{"formula": "Mg4ZnS5", "sg": "R3m", "xc": "GGA-PBEsol", "remark": "without LO-TO splitting", "ω_max(Γ) [cm⁻¹]": 410}
{"formula": "trigonal Rb3BrI2", "sg": "P-3m1", "xc": "N12", "K0 [GPa]": 10}